DFT results

infinite-layer CaFeO2 in P4/mmm by DFT (PBEsol) -> electronic density of states near the Fermi level (within about 0.2 eV) 0.462 states/eV per atom, average vF 3.553 10⁵ m/s, spin polarization ratio near the Fermi energy -61.88 %, highest spin moment of any atom 2.744 Bohr magnetons
TlInSSe in P4/mmm, at 1 GPa by WC -> electronic density of states near the Fermi level (within about 0.2 eV) 0.486 states/eV per atom, average vF 7.420 10⁵ m/s
Pd by DFT-LDA -> electronic density of states near the Fermi level (within about 0.2 eV) 2.134 states/eV per atom, average vF 2.952 10⁵ m/s, Hill shear modulus 56.02 GPa, Hill-averaged Young's modulus 155.7 GPa, stiffness matrix element C11 274.4 GPa, stiffness matrix element C12 215.3 GPa [experimental value: shear modulus 50 GPa (fcc, 293 K), Young's modulus 112 GPa, C11 227.1 GPa (fcc, 298 K), C12 173.5 GPa (single crystal)]
MnCoPtCu in Pmmm by DFT-LDA -> electronic density of states near the Fermi level (within about 0.2 eV) 1.082 states/eV per atom, spin polarization ratio near the Fermi energy -18.57 %, highest spin moment of any atom 3.507 Bohr magnetons
TaMoS4 in P-6m2, +1.5% equibiaxial strain in (0001) by PBEsol+SOC -> electronic density of states near the Fermi level (within about 0.2 eV) 0.383 states/eV per atom
BaPd2PSb in P4mm, -2% equibiaxial strain in (001) by DFT (PBE) -> electronic density of states near the Fermi level (within about 0.2 eV) 0.501 states/eV per atom, E(ε) − E(0) 7.164 meV/atom, mean in-plane stress σ∥ (positive = tensile) -2.113 GPa
ordered NbAs0.25P0.75 in C2, ε_biax = +2.4% in the (001) plane, all other strains zero by revTPSS -> electronic density of states near the Fermi level (within about 0.2 eV) 0.149 states/eV per atom
HfTiPtSe6 in P3m1, +3% biaxial strain in the (0001) plane by DFT-LDA (remark: doubtful) -> electronic density of states near the Fermi level (within about 0.2 eV) 0.286 states/eV per atom